Calculated properties

compound; symmetry; system; functional; remark; result; lab value
Ta₄Hf₅; P3̄m1; -; WC; -; average DOS within approximately ±0.2 eV of the Fermi level 1.319 states/eV per atom; -
Ba₂PbBi₂; Cmc2₁; -; HSE; -; computed direct band gap 0.632 eV; -
Ba₆MgHg; I4/mmm; -; HSE; -; E_form -0.15 eV/atom; -
C₁₂H₁₂Cl₄AuN₂; P1̄; at 1.5 GPa; r2SCAN+D3(BJ); -; atomic volume 10.7 Å3/atom; -
Co₄Pd₃; C2/m; no spin; r²SCAN; doubtful: it includes the strain energy of another functional's geometry; relative energy (reference: run with ferromagnetic initial moments) 716.3 meV per Co atom; -
Sc5Ag4Sn; P4/mmm; -; HSE; -; atomic volume 20.7 Å3/atom; -
Zr₅C₄O; Immm; -; SevenNet-0 (machine-learned potential); -; lowest zone-center optical phonon frequency (negative if imaginary) -124.0 1/cm; -
CdHg3S4; I-42m; -; r2SCANh; -; computed direct band gap 0.728 eV; -
BaTl₂Se₂O₈; R3̄m; -; vdW-DF-cx; -; computed direct band gap 3.902 eV; -
Ga₄AlAs₅; I4̄; +1.5% biaxial strain in the (001) plane; HSE06@PBE; -; computed bandgap 1.28 eV; Al0.2Ga0.8As (alloy, F-43m): band gap = 1.76 eV (film, low temperature, -400 mV bias, photocurrent onset)
Y₂SnTe₄; P1; P1 order; GGA-PBEsol; -; electron effective mass 0.59 mₑ; -
MgZn₅Se₂Te₄; P3m1; +2.25% uniaxial strain along [1-100], other dimensions held; WC; -; computed bandgap 0.76 eV; -